DFT results

LAK on r²SCAN geometries predicts that a Zn atom (neighbours O at 1.96, 1.98, 2.02 and 2.02 Å; nearest metal Zn at 3.08 Å; 4.09 Å from the defect) at an O vacancy holding one H (charge 0; as H on metal; the missing O was bonded to 2 In and 1 Ga; nearest metals Ga at 1.8 Å, In at 2.0 Å, In at 3.0 Å, Zn at 3.1 Å and In at 3.8 Å) in low-density a-InGaZnO4 (ρ = 4.75 g/cm³) (remark: a learned potential made the glass; this form is never the stable one in HSE06) has an integrated s spin density within the atom's PAW sphere of 0.001 electrons, a p spin population ρ_p inside the atom's PAW sphere of 0.003 electrons and a l = 2 spin population in the atom's PAW augmentation sphere of 0.005 electrons. DFT-r2SCAN predicts that an O atom (neighbours Ga at 1.82 Å (which has 3 O), In at 2.14 Å (6 O), In at 2.17 Å (6 O); 2.98 Å from the defect) at an O vacancy (charge +1; the missing O was bonded to 1 In and 2 Ga; nearest metals Ga at 1.8 Å, Ga at 2.1 Å, In at 2.6 Å, Ga at 3.3 Å and Zn at 3.6 Å) in amorphous In-Ga-Zn oxide (In:Ga:Zn = 3:2:1) (remark: a learned potential made the glass; it may ionize in a larger cell; this form is never the stable one in HSE06) has an integrated s spin density within the atom's PAW sphere of 0.005 electrons and a p spin population ρ_p inside the atom's PAW sphere of 0.036 electrons. HSE06 on r²SCAN geometries predicts that an In atom (neighbours O at 2.10, 2.13, 2.14, 2.15 and 2.18 Å; nearest metal Ga at 2.98 Å; 7.6 Å from the defect) at an O vacancy holding one H (charge 0; as H on metal; the missing O was bonded to 1 In, 1 Ga and 2 Zn; nearest metals Zn at 1.7 Å, Zn at 1.9 Å, Ga at 2.2 Å, In at 2.4 Å and Ga at 3.5 Å) in amorphous In-Ga-Zn oxide (In:Ga:Zn = 1:4:1) (remark: a learned potential made the glass; this form is never the stable one in HSE06) has an integrated s spin density within the atom's PAW sphere of 0.003 electrons, a p spin population ρ_p inside the atom's PAW sphere of 0.001 electrons and a l = 2 spin population in the atom's PAW augmentation sphere of 0.001 electrons. DFT-r2SCAN gives an In atom (neighbours O at 2.06, 2.16, 2.20, 2.22 and 2.34 Å; nearest metal Ga at 2.97 Å; 2.31 Å from the defect) at an O vacancy (charge +1; the missing O was bonded to 2 In and 2 Zn; nearest metals In at 1.9 Å, Zn at 2.2 Å, In at 2.3 Å, Zn at 2.6 Å and In at 3.4 Å) in amorphous mixed oxide of indium, gallium and zinc in the atomic proportions 4:2:3 (remark: a learned potential made the glass; this form is never the stable one in HSE06) an integrated s spin density within the atom's PAW sphere of 0.038 electrons, a p spin population ρ_p inside the atom's PAW sphere of 0.037 electrons and a l = 2 spin population in the atom's PAW augmentation sphere of 0.009 electrons. HSE06 on r²SCAN geometries gives an O atom (neighbours Ga at 1.85 Å (which has 4 O), Zn at 1.94 Å (3 O), Zn at 2.02 Å (4 O), Zn at 2.09 Å (3 O); 2.77 Å from the defect) at an O vacancy (charge +1; the missing O was bonded to 4 Zn; nearest metals Zn at 1.9 Å, Zn at 1.9 Å, Zn at 2.1 Å, Zn at 2.8 Å and Ga at 3.3 Å) in amorphous ternary oxide containing gallium and zinc in a mole ratio of 1 to 1 (remark: a learned potential made the glass; this form is never the stable one in HSE06) an integrated s spin density within the atom's PAW sphere of 0.009 electrons and a p spin population ρ_p inside the atom's PAW sphere of 0.059 electrons. HSE06 on r²SCAN geometries gives an O atom (neighbours Ga at 1.92 Å (which has 4 O), Zn at 2.00 Å (4 O), In at 2.17 Å (4 O), Zn at 2.19 Å (4 O); 3.05 Å from the defect) at an O vacancy (charge +1; the missing O was bonded to 2 In and 1 Ga; nearest metals In at 1.6 Å, In at 2.3 Å, Ga at 2.8 Å, Zn at 3.3 Å and Ga at 3.4 Å) in amorphous mixed oxide of indium, gallium and zinc in the atomic proportions 1:3:2 (remark: a learned potential made the glass; this form is never the stable one in HSE06) an integrated s spin density within the atom's PAW sphere of 0.005 electrons and a p spin population ρ_p inside the atom's PAW sphere of 0.032 electrons. DFT-r2SCAN predicts that a Ga atom (neighbours O at 1.82, 1.84, 1.89 and 1.90 Å; nearest metal Ga at 2.80 Å; 6.34 Å from the defect) at an O vacancy holding one H (charge 0; as H on metal; the missing O was bonded to 2 Ga and 2 Zn; nearest metals Zn at 1.8 Å, Ga at 1.9 Å, Zn at 2.2 Å, Ga at 2.3 Å and Ga at 3.2 Å) in amorphous ternary oxide containing gallium and zinc in a mole ratio of 5 to 1 (remark: a learned potential made the glass; this form is never the stable one in HSE06) has an integrated s spin density within the atom's PAW sphere of 0.002 electrons, a p spin population ρ_p inside the atom's PAW sphere of 0.002 electrons and a l = 2 spin population in the atom's PAW augmentation sphere of 0.001 electrons. HSE06 on r²SCAN geometries predicts that an O atom (neighbours Ga at 1.85 Å (which has 4 O), Ga at 1.90 Å (4 O), Ga at 1.96 Å (5 O); 2.46 Å from the defect) at an O vacancy holding two H (charge +1; as two H on metals; the missing O was bonded to 1 In and 3 Ga; nearest metals Ga at 2.1 Å, Ga at 2.3 Å, In at 2.3 Å, Ga at 2.9 Å and In at 3.6 Å) in amorphous ternary oxide containing indium and gallium in a mole ratio of 1 to 5 (remark: a learned potential made the glass; the structure isn't a minimum in HSE06; this form is never the stable one in HSE06) has an integrated s spin density within the atom's PAW sphere of 0.003 electrons and a p spin population ρ_p inside the atom's PAW sphere of 0.065 electrons. HSE06 on r²SCAN geometries predicts that a Ga atom (neighbours O at 1.86, 1.90 and 1.92 Å; H at 1.58 Å; nearest metal Ga at 3.02 Å; 1.58 Å from the defect) at an O vacancy holding one H (charge 0; as H on metal; the missing O was bonded to 3 Ga; nearest metals Ga at 1.9 Å, Ga at 2.0 Å, Ga at 2.4 Å, Ga at 3.4 Å and Ga at 3.6 Å) in glassy Ga2O3 (remark: a learned potential made the glass; it may ionize in a larger cell; this form is never the stable one in HSE06) has an integrated s spin density within the atom's PAW sphere of 0.059 electrons, a p spin population ρ_p inside the atom's PAW sphere of 0.032 electrons and a l = 2 spin population in the atom's PAW augmentation sphere of 0.000 electrons. HSE06 on r²SCAN geometries predicts that an In atom (neighbours O at 2.13, 2.13, 2.17, 2.21 and 2.23 Å; H at 1.87 Å; nearest metal Ga at 3.12 Å; 1.87 Å from the defect) at interstitial H (charge 0; as H on metal; nearest metals Zn at 1.7 Å, In at 1.9 Å, In at 2.8 Å, Zn at 2.9 Å and Zn at 3.0 Å) in amorphous In-Ga-Zn oxide (In:Ga:Zn = 3:1:2) (remark: a learned potential made the glass; the structure isn't a minimum in HSE06; this form is never the stable one in HSE06) has an integrated s spin density within the atom's PAW sphere of -0.002 electrons, a p spin population ρ_p inside the atom's PAW sphere of 0.012 electrons and a l = 2 spin population in the atom's PAW augmentation sphere of 0.021 electrons. HSE06 on r²SCAN geometries gives a Zn atom (neighbours O at 1.96, 1.99, 2.00, 2.08 and 2.19 Å; nearest metal Ga at 2.79 Å; 4.41 Å from the defect) at interstitial H (charge 0; as H on metal; nearest metals Zn at 1.7 Å, Zn at 1.8 Å, Zn at 2.1 Å, Ga at 3.3 Å and Ga at 3.5 Å) in amorphous ternary oxide containing gallium and zinc in a mole ratio of 2 to 1 (remark: a learned potential made the glass; this form is never the stable one in HSE06) an integrated s spin density within the atom's PAW sphere of -0.006 electrons, a p spin population ρ_p inside the atom's PAW sphere of -0.004 electrons and a l = 2 spin population in the atom's PAW augmentation sphere of 0.031 electrons. LAK on r²SCAN geometries gives a Zn atom (neighbours O at 1.87, 1.92, 2.16 and 2.20 Å; nearest metal Zn at 2.84 Å; 4.93 Å from the defect) at an O vacancy (charge +1; the missing O was bonded to 4 Zn; nearest metals Zn at 1.6 Å, Zn at 2.1 Å, Zn at 2.7 Å, Zn at 2.7 Å and Ga at 3.2 Å) in amorphous ternary oxide containing gallium and zinc in a mole ratio of 1 to 5 (remark: a learned potential made the glass; this form is never the stable one in HSE06) an integrated s spin density within the atom's PAW sphere of 0.002 electrons, a p spin population ρ_p inside the atom's PAW sphere of 0.002 electrons and a l = 2 spin population in the atom's PAW augmentation sphere of 0.002 electrons. HSE06 on r²SCAN geometries gives an In atom (neighbours O at 2.12, 2.14, 2.22, 2.28 and 2.32 Å; nearest metal Zn at 2.93 Å; 2.12 Å from the defect) with the most spin in its sphere at an O vacancy (charge +1; the missing O was bonded to 2 In and 2 Zn; nearest metals Zn at 2.0 Å, In at 2.1 Å, In at 2.3 Å, Zn at 2.5 Å and In at 3.2 Å) in amorphous mixed oxide of indium, gallium and zinc in the atomic proportions 1:1:2 (remark: a learned potential made the glass; this form is never the stable one in HSE06) an integrated s spin density within the atom's PAW sphere of 0.067 electrons, a p spin population ρ_p inside the atom's PAW sphere of 0.038 electrons and a l = 2 spin population in the atom's PAW augmentation sphere of 0.006 electrons. HSE06 on r²SCAN geometries gives a Zn atom (neighbours O at 1.94, 1.96, 1.99 and 2.03 Å; H at 1.81 Å; nearest metal Zn at 2.84 Å; 1.81 Å from the defect) at interstitial H (charge 0; as H on metal; nearest metals Zn at 1.8 Å, Zn at 2.4 Å, Ga at 2.7 Å, Ga at 2.8 Å and In at 3.3 Å) in amorphous mixed oxide of indium, gallium and zinc in the atomic proportions 1:3:6 (remark: a learned potential made the glass; the structure isn't a minimum in HSE06; this form is never the stable one in HSE06) an integrated s spin density within the atom's PAW sphere of -0.010 electrons, a p spin population ρ_p inside the atom's PAW sphere of 0.003 electrons and a l = 2 spin population in the atom's PAW augmentation sphere of 0.060 electrons. LAK on r²SCAN geometries predicts that an O atom (neighbours Ga at 1.84 Å (which has 4 O), Zn at 1.96 Å (4 O), Zn at 2.01 Å (4 O); H at 2.17 Å; 2.17 Å from the defect) at interstitial H (charge 0; as H on metal; nearest metals Zn at 1.8 Å, Zn at 2.3 Å, Zn at 2.4 Å, Ga at 2.7 Å and Ga at 2.8 Å) in amorphous ternary oxide containing gallium and zinc in a mole ratio of 1 to 2 (remark: a learned potential made the glass; the structure isn't a minimum in HSE06; this form is never the stable one in HSE06) has an integrated s spin density within the atom's PAW sphere of 0.008 electrons and a p spin population ρ_p inside the atom's PAW sphere of 0.184 electrons. HSE06 on r²SCAN geometries predicts that an In atom (neighbours O at 2.04, 2.08, 2.15, 2.17 and 2.19 Å; nearest metal Ga at 2.99 Å; 4.38 Å from the defect) at an O vacancy holding one H (charge 0; as H on metal; the missing O was bonded to 2 In, 1 Ga and 1 Zn; nearest metals Zn at 1.9 Å, In at 1.9 Å, Zn at 2.7 Å, In at 2.7 Å and In at 3.5 Å) in amorphous mixed oxide of indium, gallium and zinc in the atomic proportions 4:1:1 (remark: a learned potential made the glass; it may ionize in a larger cell; this form is never the stable one in HSE06) has an integrated s spin density within the atom's PAW sphere of 0.002 electrons, a p spin population ρ_p inside the atom's PAW sphere of 0.001 electrons and a l = 2 spin population in the atom's PAW augmentation sphere of 0.000 electrons.